First-principles data

Compound & Case & Functional & Remark & Distance from the attacked Nb to the leaving O [Å] & Distance from the attacked Nb to the molecule's S [Å] & Distance from the molecule's S to the transferred H [Å] & Distance from the leaving O to the transferred H [Å] \\
\hline
amorphous Nb2O5 & reaction Nb-O + H2S → Nb-SH + H-O of one molecule with one Nb-O bond, at one 3.39 Å bond picked for a low transition state, with the attacked Nb bonded to 5 O, and the leaving O to 2 Nb at angles of 113° and 134° to the bond, in the product & r2SCAN+rVV10 & a learned potential made the glass; other bonds change too; the attacked bond doesn't fully break & 3.37 & 2.75 & 2.64 & 0.99 \\